Simulation summary

Within GGA-PBEsol, Hf$_2$Cu$_3$Ga in R-3m, #166 is found to have an incompressibility of 146 GPa.